| Crystal | System | Functional | Remark | Enthalpy at 298 K relative to the separated reactants [kJ/mol] |
|---|---|---|---|---|
| In(CH3)3···SiH3N(CH3)2 reactant complex on the gas-phase ligand-exchange pathway to In(N(CH3)2)(CH3)2 + SiH3CH3 | singlet | PBE0-D3(BJ)//ωB97X-D3(BJ) | not checked against measurements | -55.6 |